Computed values

Mg3Y3AgZn2 in P-62m
functional: SevenNet-l3i5 (machine-learned potential)
remark: doubtful: it relaxed to a cell whose proportions differ from the given one's by over 8%; without LO-TO splitting
highest zone-center phonon frequency: 224 cm⁻¹

La2FeAlO6 in I4/m
functional: MACE-MPA-0+D3(BJ) (machine-learned potential)
remark: not the ground state; without LO-TO splitting
highest zone-center phonon frequency: 565 cm⁻¹